DFT results

According to DFT-r2SCAN, ordered ScAs0.5Sb0.5 in No. 12 has a calculated band gap Eg of 0.00 eV.